Simulation summary

L12 FePd3, at 10 GPa; r²SCAN; lattice parameter a 3.800 Å; theoretical density 11.35 g/cc; nearest-neighbor distance averaged over all atoms 2.687 Å; shortest bond length from Pd to its first coordination sphere 2.687 Å; largest Pd–ligand distance in the first coordination shell 2.687 Å; volume change -4.628 % [experiment: FePd3 (AuCu3 type, Pm-3m): a = 3.853 Å (partially ordered, 9% Pd on Fe sites, X-ray powder diffraction)]
Al5 As4 Bi3 In2 (space group R3m), in the In2Al5As4Sb3 lattice; r2SCAN+SOC; calculated energy gap 0.00 eV
Sc1 Sn1 Te1 (space group P4/nmm), at 1 GPa; r²SCAN (remark: without LO-TO splitting); highest phonon wavenumber at q = 0 (without LO–TO splitting) 193 cm^-1
K1 P2 Rb1 Zn2 (space group P-3m1); vdW-DF3-opt2; ΔE_f -0.47 eV atom⁻¹